Computed values

Within DFT (r2SCAN), non-polar orthorhombic (Pbcn) Hf0.5Zr0.5O2 with La on 3.12% of the cation sites and F on 1.56% of the anion sites (stress-free, one quasi-random Zr16Hf15LaO63F cell) (remark: not checked against measurements) is found to have a smallest of the three pseudocubic lattice parameters of 4.977 Å, a bpc (apc ≤ bpc ≤ cpc) of 5.241 Å and a longest pseudocubic lattice parameter of 5.741 Å. Within hybrid DFT (HSE06), monoclinic (P21/c) Hf0.5Zr0.5O2 with Ho on 12.5% of the cation sites and compensating vacancies on 3.12% of the O sites (stress-free, one quasi-random Hf14Zr14Ho4O62 cell) (remark: not checked against measurements) is found to have a smallest of the three pseudocubic lattice parameters of 5.182 Å, a bpc (apc ≤ bpc ≤ cpc) of 5.212 Å and a longest pseudocubic lattice parameter of 5.336 Å. Gd:HfO2 in the non-polar Pbcn phase, with Gd on 6.25% of cation sites and compensating V_O on 1.56% of O sites (epitaxially strained to the (001) plane of the polar phase at -2% biaxial strain, in its own lowest-energy orientation, single Hf30Gd2O63 SQS) was studied in DFT (r2SCAN) (remark: not checked against measurements), where its smallest of the three pseudocubic lattice parameters equals 4.948 Å, its bpc (apc ≤ bpc ≤ cpc) equals 5.162 Å and its longest pseudocubic lattice parameter equals 5.732 Å. Within DFT (r2SCAN), vacancy-compensated Sr-doped Hf0.5Zr0.5O2 in the antipolar Pbca structure, 3.12% Sr on cation sites, 1.56% V_O on O sites (epitaxially strained to the (111) plane of the polar phase at 0% biaxial strain, in its own lowest-energy orientation, single Zr16Hf15SrO63 SQS) (remark: not checked against measurements) is found to have a smallest of the three pseudocubic lattice parameters of 5.047 Å, a bpc (apc ≤ bpc ≤ cpc) of 5.108 Å and a longest pseudocubic lattice parameter of 5.271 Å.